Calculated properties

B3LYP-D4/C-PCM predicts that the fourth transition state in the aqueous cleavage of the Si-O bond of SiF3-OSO2OH (a cluster model of SiO2 in sulfuric acid) by acid hydrolysis with H3O⁺ (3 further explicit waters, etchant at 1 mol/L, associative path; at this point: Si-O breaks) has a silicon–oxygen separation along the bond to the leaving group of 2.180 Å and a magnitude of the imaginary vibrational frequency of 148 cm^-1.
B3LYP-D4/C-PCM gives the second transition state in the aqueous cleavage of the Si-O bond of SiF3-OSiH3 (a cluster model of SiO2) by NH3 (3 further explicit waters, etchant at 1 mol/L, associative path; at this point: Si-N forms) a silicon–oxygen separation along the bond to the leaving group of 1.649 Å, a magnitude of the imaginary vibrational frequency of 90 cm^-1, an incipient Si–N bond length of 3.233 Å and an entering group–reaction centre–leaving group angle of 69 degrees.
B3LYP-D4/C-PCM predicts that the second TS of aqueous Si–O bond scission by the H3PO4/H3O⁺ pair in SiF3-OSiH3 (a molecular model of SiO2) (3 further explicit waters, etchant at 1 mol/L, its parts already together, associative path; at this point: H transfer) has a silicon–oxygen separation along the bond to the leaving group of 1.787 Å and a magnitude of the imaginary vibrational frequency of 509 cm^-1.
B3LYP-D4/C-PCM predicts that Int2 (Si(OSiH3)(OH)2-OSiH3 + HF, Si–O cleavage, SiO2 cluster model, aq.) (3 further explicit waters, etchant at 1 mol/L, associative path; at this point: adduct) has a silicon–oxygen separation along the bond to the leaving group of 1.878 Å, a new Si–F bond length of 1.703 Å and an angle between the newly bound group and the leaving group at the reaction center of 179 degrees.
ωB97X-D3(BJ) predicts that the reactant complex (RC) for Si(CH3)3(OCH3) + SiF(OSiH3)3 → SiF(CH3)3 + Si(OCH3)(OSiH3)3 in the gas phase (singlet; second reactant: a molecular model of a fluoride; surface modeled: silica) has a Si-O bond distance (bond that forms during the reaction) of 3.16 Å and a Si-O MBO (bond formed on reaction) of 0.00.
B3LYP-D4/C-PCM gives the first transition state in the aqueous cleavage of the Si-O bond of SiF3-OB(OH)3⁻ (a cluster model of borosilicate glass) by water (3 further explicit waters, in pure water, associative path; at this point: Si-O forms) a silicon–oxygen separation along the bond to the leaving group of 1.569 Å, a magnitude of the imaginary vibrational frequency of 101 cm^-1, an incipient Si–O bond length of 2.472 Å and an entering group–reaction centre–leaving group angle of 85 degrees.
B3LYP-D4/C-PCM predicts that the intermediate in the aqueous cleavage of the Si-O bond of SiF3-OPO(OH)2 (a cluster model of phosphosilicate glass) by OH⁻ (3 further explicit waters, etchant at 1 mol/L, associative path; at this point: adduct) has a silicon–oxygen separation along the bond to the leaving group of 1.757 Å.
B3LYP-D4/C-PCM gives the second transition state in the aqueous cleavage of the Si-O bond of Si(NH2)2(OH)-OSiH3 (a cluster model of silicon oxynitride) by OH⁻ (3 further explicit waters, etchant at 1 mol/L, associative path; at this point: Si-O breaks) a silicon–oxygen separation along the bond to the leaving group of 2.341 Å and a magnitude of the imaginary vibrational frequency of 165 cm^-1.